{"formula": "tetragonal Nb2RuPtSn2", "sg": "#122", "xc": "DFT (r2SCAN)", "rms thermal displacement of Sn atoms parallel to c at 298 K [Å]": 0.066, "rms displacement of Sn perpendicular to c at 298 K [Å]": 0.066}
{"formula": "tetragonal LaBi2O4I", "sg": "#123", "xc": "DFT (r2SCAN)", "rms thermal displacement of I atoms parallel to c at 298 K [Å]": 0.132, "rms displacement of I perpendicular to c at 298 K [Å]": 0.118}
{"formula": "anti-Ruddlesden-Popper Ca4Sb2O", "sg": "I4/mmm", "xc": "r2SCAN+rVV10", "rms thermal displacement of Ca atoms parallel to c at 298 K [Å]": 0.111, "rms displacement of Ca perpendicular to c at 298 K [Å]": 0.096, "rms thermal displacement of Sb atoms parallel to c at 298 K [Å]": 0.084, "rms displacement of Sb perpendicular to c at 298 K [Å]": 0.093, "rms thermal displacement of O atoms parallel to c at 298 K [Å]": 0.214, "rms displacement of O perpendicular to c at 298 K [Å]": 0.079}
{"formula": "rhombohedral Sc(IO3)3", "sg": "#148", "xc": "r2SCAN+rVV10", "rms thermal displacement of Sc atoms parallel to c at 298 K [Å]": 0.100, "rms displacement of Sc perpendicular to c at 298 K [Å]": 0.092, "rms thermal displacement of I atoms parallel to c at 298 K [Å]": 0.111, "rms displacement of I perpendicular to c at 298 K [Å]": 0.096, "rms thermal displacement of O atoms parallel to c at 298 K [Å]": 0.121, "rms displacement of O perpendicular to c at 298 K [Å]": 0.124}
{"formula": "orthorhombic CaPtSn", "sg": "#62", "xc": "DFT (r2SCAN)", "√⟨u_a²⟩ of Ca at 298 K [Å]": 0.099, "b-axis RMS displacement of Ca at 298 K [Å]": 0.100, "rms thermal displacement of Ca atoms parallel to c at 298 K [Å]": 0.099, "√⟨u_a²⟩ of Pt at 298 K [Å]": 0.096, "b-axis RMS displacement of Pt at 298 K [Å]": 0.088, "rms thermal displacement of Pt atoms parallel to c at 298 K [Å]": 0.092}
{"formula": "low-temperature argyrodite Li6PS5I", "xc": "DFT (r2SCAN)", "√⟨u_a²⟩ of Li at 298 K [Å]": 0.175, "b-axis RMS displacement of Li at 298 K [Å]": 0.179, "rms thermal displacement of Li atoms parallel to c at 298 K [Å]": 0.174, "√⟨u_a²⟩ of P at 298 K [Å]": 0.104, "b-axis RMS displacement of P at 298 K [Å]": 0.105, "rms thermal displacement of P atoms parallel to c at 298 K [Å]": 0.106}
{"formula": "hexagonal KZn4SbO7", "sg": "#186", "xc": "DFT (r2SCAN)", "rms thermal displacement of O atoms parallel to c at 298 K [Å]": 0.096, "rms displacement of O perpendicular to c at 298 K [Å]": 0.093}
{"formula": "monoclinic SrMn2F6", "sg": "#12", "xc": "r2SCAN+U", "√⟨u_a²⟩ of F at 298 K [Å]": 0.150, "b-axis RMS displacement of F at 298 K [Å]": 0.159, "rms thermal displacement of F atoms parallel to c at 298 K [Å]": 0.146}
{"formula": "Sb2Te2Se", "sg": "R3m", "xc": "r2SCAN+rVV10", "rms thermal displacement of Sb atoms parallel to c at 298 K [Å]": 0.158, "rms displacement of Sb perpendicular to c at 298 K [Å]": 0.129, "rms thermal displacement of Te atoms parallel to c at 298 K [Å]": 0.117, "rms displacement of Te perpendicular to c at 298 K [Å]": 0.108, "rms thermal displacement of Se atoms parallel to c at 298 K [Å]": 0.117, "rms displacement of Se perpendicular to c at 298 K [Å]": 0.130}
{"formula": "triclinic Mn3Al2Si3", "sg": "#2", "xc": "DFT (r2SCAN)", "√⟨u_a²⟩ of Si at 298 K [Å]": 0.074, "b-axis RMS displacement of Si at 298 K [Å]": 0.078, "rms thermal displacement of Si atoms parallel to c at 298 K [Å]": 0.076}
{"formula": "LiZnPS4", "sg": "I-4", "xc": "DFT (r2SCAN)", "rms thermal displacement of Li atoms parallel to c at 298 K [Å]": 0.176, "rms displacement of Li perpendicular to c at 298 K [Å]": 0.138, "rms thermal displacement of Zn atoms parallel to c at 298 K [Å]": 0.126, "rms displacement of Zn perpendicular to c at 298 K [Å]": 0.116, "rms thermal displacement of P atoms parallel to c at 298 K [Å]": 0.099, "rms displacement of P perpendicular to c at 298 K [Å]": 0.099}
{"formula": "monoclinic YSc5N6", "sg": "#12", "xc": "DFT (r2SCAN)", "√⟨u_a²⟩ of N at 298 K [Å]": 0.064, "b-axis RMS displacement of N at 298 K [Å]": 0.064, "rms thermal displacement of N atoms parallel to c at 298 K [Å]": 0.064}
{"formula": "rhombohedral MgIn4SnS8", "sg": "#160", "xc": "DFT (r2SCAN)", "rms thermal displacement of S atoms parallel to c at 298 K [Å]": 0.122, "rms displacement of S perpendicular to c at 298 K [Å]": 0.106}
{"formula": "orthorhombic In2SnTeO8", "sg": "#65", "xc": "DFT (r2SCAN)", "√⟨u_a²⟩ of In at 298 K [Å]": 0.067, "b-axis RMS displacement of In at 298 K [Å]": 0.069, "rms thermal displacement of In atoms parallel to c at 298 K [Å]": 0.053, "√⟨u_a²⟩ of Sn at 298 K [Å]": 0.055, "b-axis RMS displacement of Sn at 298 K [Å]": 0.076, "rms thermal displacement of Sn atoms parallel to c at 298 K [Å]": 0.053}
{"formula": "MnSiF6", "sg": "R-3", "xc": "r2SCAN+U", "rms thermal displacement of Mn atoms parallel to c at 298 K [Å]": 0.092, "rms displacement of Mn perpendicular to c at 298 K [Å]": 0.098, "rms thermal displacement of Si atoms parallel to c at 298 K [Å]": 0.080, "rms displacement of Si perpendicular to c at 298 K [Å]": 0.088, "rms thermal displacement of F atoms parallel to c at 298 K [Å]": 0.120, "rms displacement of F perpendicular to c at 298 K [Å]": 0.120}
{"formula": "SrMgP2O7", "sg": "P21/c", "xc": "DFT (r2SCAN)", "√⟨u_a²⟩ of Sr at 298 K [Å]": 0.079, "b-axis RMS displacement of Sr at 298 K [Å]": 0.085, "rms thermal displacement of Sr atoms parallel to c at 298 K [Å]": 0.095, "√⟨u_a²⟩ of Mg at 298 K [Å]": 0.085, "b-axis RMS displacement of Mg at 298 K [Å]": 0.077, "rms thermal displacement of Mg atoms parallel to c at 298 K [Å]": 0.082}
{"formula": "trigonal YMgCuP2", "sg": "#156", "xc": "DFT (r2SCAN)", "rms thermal displacement of P atoms parallel to c at 298 K [Å]": 0.091, "rms displacement of P perpendicular to c at 298 K [Å]": 0.076}
{"formula": "La3MnGaS7", "sg": "P63", "xc": "DFT (r2SCAN)", "rms thermal displacement of La atoms parallel to c at 298 K [Å]": 0.103, "rms displacement of La perpendicular to c at 298 K [Å]": 0.089, "rms thermal displacement of Mn atoms parallel to c at 298 K [Å]": 0.098, "rms displacement of Mn perpendicular to c at 298 K [Å]": 0.104, "rms thermal displacement of Ga atoms parallel to c at 298 K [Å]": 0.082, "rms displacement of Ga perpendicular to c at 298 K [Å]": 0.098}
{"formula": "triclinic Ca2(Se2O5)(SeO3)", "sg": "#2", "xc": "DFT (r2SCAN)", "√⟨u_a²⟩ of O at 298 K [Å]": 0.121, "b-axis RMS displacement of O at 298 K [Å]": 0.120, "rms thermal displacement of O atoms parallel to c at 298 K [Å]": 0.123}
{"formula": "triclinic BaCo(SO4)2", "sg": "#2", "xc": "r2SCAN+U", "√⟨u_a²⟩ of S at 298 K [Å]": 0.098, "b-axis RMS displacement of S at 298 K [Å]": 0.095, "rms thermal displacement of S atoms parallel to c at 298 K [Å]": 0.090, "√⟨u_a²⟩ of O at 298 K [Å]": 0.134, "b-axis RMS displacement of O at 298 K [Å]": 0.133, "rms thermal displacement of O atoms parallel to c at 298 K [Å]": 0.117}
{"formula": "rhombohedral Ca2NAt", "sg": "#166", "xc": "DFT (r2SCAN)", "rms thermal displacement of Ca atoms parallel to c at 298 K [Å]": 0.092, "rms displacement of Ca perpendicular to c at 298 K [Å]": 0.097, "rms thermal displacement of N atoms parallel to c at 298 K [Å]": 0.100, "rms displacement of N perpendicular to c at 298 K [Å]": 0.095, "rms thermal displacement of At atoms parallel to c at 298 K [Å]": 0.118, "rms displacement of At perpendicular to c at 298 K [Å]": 0.091}
{"formula": "trigonal BiPdSbO6", "sg": "#149", "xc": "DFT (r2SCAN)", "rms thermal displacement of Bi atoms parallel to c at 298 K [Å]": 0.075, "rms displacement of Bi perpendicular to c at 298 K [Å]": 0.078, "rms thermal displacement of Pd atoms parallel to c at 298 K [Å]": 0.068, "rms displacement of Pd perpendicular to c at 298 K [Å]": 0.056, "rms thermal displacement of Sb atoms parallel to c at 298 K [Å]": 0.071, "rms displacement of Sb perpendicular to c at 298 K [Å]": 0.058}
{"formula": "FeB-type MnB", "xc": "DFT (r2SCAN)", "√⟨u_a²⟩ of Mn at 298 K [Å]": 0.051, "b-axis RMS displacement of Mn at 298 K [Å]": 0.049, "rms thermal displacement of Mn atoms parallel to c at 298 K [Å]": 0.047, "√⟨u_a²⟩ of B at 298 K [Å]": 0.064, "b-axis RMS displacement of B at 298 K [Å]": 0.057, "rms thermal displacement of B atoms parallel to c at 298 K [Å]": 0.063}
{"formula": "AgCd2AlS4", "sg": "I-42m", "xc": "DFT (r2SCAN)", "rms thermal displacement of Ag atoms parallel to c at 298 K [Å]": 0.183, "rms displacement of Ag perpendicular to c at 298 K [Å]": 0.163, "rms thermal displacement of Cd atoms parallel to c at 298 K [Å]": 0.133, "rms displacement of Cd perpendicular to c at 298 K [Å]": 0.128, "rms thermal displacement of Al atoms parallel to c at 298 K [Å]": 0.100, "rms displacement of Al perpendicular to c at 298 K [Å]": 0.103}